First-principles data

defect complex of an oxygen vacancy and an added fluorine atom near the a-SiO2/a-InGaZnO4 heterointerface, in the amorphous InGaZnO4, 6.3 Å away from interface 2 by HSE06 (remark: one site in one model; shallow levels aren't counted) → charge state stable throughout the band gap of amorphous InGaZnO4 1 e
an O vacancy with added H and F near the interface of amorphous Al2O3 on amorphous InGaZnO4, 2.0 Å into the amorphous Al2O3 from interface 1 by HSE06 (remark: one site in one model; shallow levels aren't counted) → charge state stable throughout the band gap of amorphous InGaZnO4 2 e
near-interfacial H_i defect in an a-HfO2/a-InGaZnO4 stack, z = 1.9 Å into a-InGaZnO4 (z = 0 at interface 1), nearest bonded atoms 1 O at q = +1 and 1 O at q = -1 by HISS (remark: one site in one model; shallow levels aren't counted; its depth differs with its charge) → charge state stable throughout the band gap of amorphous InGaZnO4 1 e